{"compound": "SiO2 in the amorphous state", "system": "reaction Si-O + H2S → Si-SH + H-O of one molecule with one Si-O bond, at one 1.64 Å bond picked for a low product, with the attacked Si bonded to 4 O, and the leaving O to 2 Si at an angle of 128° to the bond", "method": "r²SCAN on r²SCAN+rVV10 geometries", "remark": "the same calculation in r2SCAN+rVV10 missed its lab check on reaction energies; a learned potential made the glass", "ΔE_r with respect to the isolated gas molecule and the empty glass host (exothermic if < 0) [eV]": 0.25}